DFT results

Within r2SCAN+rVV10, interstitial lithium (Li_i) in 2H-WS2 [No. 194] is found to have a Bader charge of the Li atom in charge state +1 of 0.89 e.
Within ωB97M-V//PBE0-D3(BJ), the gas-phase reaction ZnCl(OtBu) → ZnCl(OH) + Me2C=CH2 (remark: not checked against measurements) is found to have a molar enthalpy of reaction, Δ_rH_m, at 298 K of 58.5 kJ/mol, a reaction Gibbs energy, Δ_rG, at T = 298 K and p = 1 bar of 7 kJ/mol, a reaction Gibbs energy, Δ_rG, at T = 500 K and p = 1 bar of -30 kJ/mol and a reaction Gibbs energy, Δ_rG, at T = 700 K and p = 1 bar of -66 kJ/mol.